Simulation summary

## TaPtS4, ultrathin sheet
GGA-PBE results
remark: doubtful: the cell and its end members may not have kept one structure
ΔE_mix vs. isostructural 2D TaS2 and 2D PtS2: 122.4 meV atom⁻¹